- L12 Ni3Fe in Pm-3m, no. 221, (111) slab, slab thickness = 6.1 Å: BLYP total magnetic moment per atom 1.3 Bohr magnetons per atom
- Ru2PtCoAl2 in P4mm, no. 99, (110) slab, slab thickness = 8.2 Å: DFT (PBE) total magnetic moment per atom 0.4 Bohr magnetons per atom